Simulation summary

amorphous SiO₂ with an OH coverage of 4.1 nm⁻², etch step (*O)SiF3 + HF(g) → *OH + SiF4(g) (HF breaking the last Si-O back bond, with a neighbouring group of the surface as the proton's relay; once the site has reacted with 1 HF), four-coordinate silicon site, initial bond distances 1.56, 1.57 and 1.57 Å to fluorine and 1.59 Å to oxygen, 1.45 nm² cell by rev-vdW-DF2//r2SCAN+rVV10 (remark: not checked against measurements; a better way to the gas may need less; one patch of a glass that a learned potential made; one site of one small amorphous model; the surface is metastable, as it has a lower form) → desorption energy of the gaseous product 0.28 eV
H-terminated Si(111) (one H per surface Si atom), etch step (*Si)3Si• + ClF3(g) → (*Si)3SiF + ClF2(g) (the dangling bond taking F from ClF3), in-plane cell area of 1.15 nm² by HSE06-D3(BJ)//r2SCAN+rVV10 with a CCSD(T) cluster correction (remark: not checked against measurements; includes a rearrangement after desorption; other bonds change too) → desorption energy of the gaseous product -0.39 eV